{"compound": "C9H19NO7", "space_group": "P1, #1", "method": "r2SCAN+rVV10", "bulk modulus B [GPa]": 20}
{"compound": "rhombohedral ErOF", "method": "r2SCAN shifted to the HSE06 gap", "long-wavelength refractive index": 1.77, "high-frequency relative permittivity": 3.12, "real refractive index (589 nm)": 1.78, "long-wavelength birefringence": 0.024, "birefringence at 589 nm": 0.025, "Abbe number (ν_d)": 65}
{"compound": "CaMnIn4Se8", "space_group": "R3m, #160", "method": "HSE", "calculated energy gap [eV]": 0.08}
{"compound": "SrCaV(PO4)2", "space_group": "P-1", "method": "r2SCAN+U shifted to the HSE06 gap", "n (λ = 589 nm, E at 11° to b)": 1.70, "n(589 nm) at 23° from c": 1.72, "refractive index at 589 nm for light polarized at 29° to a": 1.72}
{"compound": "LaNiRhIn", "space_group": "Pmma", "method": "r²SCAN", "average partial charge on lanthanum by Bader partitioning [e]": 1.40, "average partial charge on nickel by Bader partitioning [e]": -0.40, "average partial charge on rhodium by Bader partitioning [e]": -0.74, "average partial charge on indium by Bader partitioning [e]": -0.26}
{"compound": "LiGaCr4O8", "space_group": "F-43m", "method": "r2SCAN+U", "m_e* (DOS) [mₑ]": 1.4, "CB effective density of states at 300 K [cm⁻³]": 4.1e+19, "separation between the lowest conduction band and the next one of the same spin [eV]": 0.03, "hole effective mass m_p* [mₑ]": 3.7, "valence band DOS mass [mₑ]": 3.9, "valence band effective density of states N_v at 300 K [cm⁻³]": 1.9e+20}
{"compound": "PrAuGe", "space_group": "P63mc, #186", "method": "r²SCAN", "EFG V_zz (Ge) [×10²¹ V/m²]": -2.77, "Ge-site field-gradient asymmetry parameter": 0.00, "magnitude of C_Q(Ge) [MHz]": 13.1, "maximum germanium nuclear quadrupole resonance (NQR) frequency [MHz]": 2.19}
{"compound": "C10H9NO", "space_group": "P21", "method": "r2SCAN+rVV10", "EFG V_zz (O) [×10²¹ V/m²]": -17.9, "O-site field-gradient asymmetry parameter": 0.28, "magnitude of C_Q(O) [MHz]": 11.1, "maximum oxygen nuclear quadrupole resonance (NQR) frequency [MHz]": 3.27, "EFG V_zz (N) [×10²¹ V/m²]": -7.76, "N-site field-gradient asymmetry parameter": 0.04}
{"compound": "Rb2LiAlBr6", "space_group": "P-3m1, #164", "method": "r2SCAN+rVV10", "ΔE_hull [meV/atom]": 13, "atomisation energy per atom [eV atom⁻¹]": 3.28, "ρ [g/cm³]": 3.91}
{"compound": "La6FeIn2", "space_group": "I4/mmm, #139", "method": "r²SCAN", "density of states at the Fermi level [per eV per atom]": 0.74}
{"compound": "Sr4Ti3O10", "space_group": "I4/mmm, #139", "method": "r²SCAN", "ab-plane hole mass [mₑ]": 1.9, "c-axis hole effective mass [mₑ]": 7.1}
{"compound": "Pd5SbAs", "space_group": "P4/mmm", "method": "r²SCAN", "bulk modulus B [GPa]": 155}
{"compound": "Sc4CuZnAl2", "space_group": "R-3m, #166", "method": "r²SCAN", "density of states at the Fermi level [per eV per atom]": 0.65}
{"compound": "Co2AuGe4", "space_group": "R-3m, #166", "method": "r²SCAN", "average partial charge on cobalt by Bader partitioning [e]": -0.27, "average partial charge on gold by Bader partitioning [e]": -0.47, "average partial charge on germanium by Bader partitioning [e]": 0.25}
{"compound": "Sr2AuIn", "space_group": "P21/m", "method": "r²SCAN", "5d orbital population per Au atom (occupied states)": 9.8, "centre of gravity of the occupied Au 5d states with respect to the Fermi energy [eV]": -4.55, "5s orbital population per In atom (occupied states)": 1.6, "centre of gravity of the occupied In 5s states with respect to the Fermi energy [eV]": -5.26, "5p orbital population per In atom (occupied states)": 3.1, "centre of gravity of the occupied In 5p states with respect to the Fermi energy [eV]": -1.31}
{"compound": "V3Mn8In", "space_group": "P3m1, #156", "method": "r²SCAN", "mean Bader basin volume V_Bader of V [Å³]": 13.1, "mean Bader basin volume V_Bader of Mn [Å³]": 14.4, "mean Bader basin volume V_Bader of In [Å³]": 19.4}